First-principles data

* TaNb3S4Se4 (space group P3m1), In substituting for Nb (site 2 of 3), 1 in 9: optB88-vdW (remark: doubtful) density of states within about 0.4 eV of the Fermi level 0.684 states/eV per atom
* LuGaO3 (space group C2/m): hybrid DFT (HSE06) computed smallest direct gap 4.702 eV
* Li4Rh2ZnPb (space group R3m), neutral Zn-on-Li antisite (site 4 of 4), 32-atom cell: DFT (LDA) density of states within about 0.4 eV of the Fermi level 0.354 states/eV per atom
* ScGaN2 (space group P3m1), (11-20) surface, 6.7 Å film: hybrid DFT (HSE06) computed band gap 2.99 eV